First-principles data

TPSS gives TiMoN (No. 156) (at the lattice parameters of TiMoC) a calculated band gap of 0.00 eV.

revTPSS predicts that IrRhAl₂ (No. 123) has a density of states within about 0.2 eV of the Fermi level of 0.267 states/eV per atom and a mean Fermi velocity of 4.494 10⁵ m/s.